Computed values

* rhombohedral YMgS2 (space group No. 166): r2SCAN+rVV10 formation energy -1.90 eV per atom
* tetragonal LiScO2 (space group No. 141): HSE06 hybrid DFT formation energy -3.13 eV per atom
* rhombohedral MgCrF6 (space group No. 148): r2SCAN+U formation energy -3.11 eV per atom
* rhombohedral Li3Ag2H2 (space group No. 166): vdW-DF3-opt2 formation energy -0.31 eV per atom
* orthorhombic SrIn4 (space group No. 74): r2SCAN meta-GGA formation energy -0.36 eV per atom
* monoclinic ordered Mg0.5Hg0.5P2 (space group No. 7): r2SCAN+rVV10 formation energy -0.23 eV per atom
* cubic MgZrF6: r2SCAN meta-GGA formation energy -3.97 eV per atom
* tetragonal LaAuAl3 (space group No. 107): r2SCAN meta-GGA formation energy -0.72 eV per atom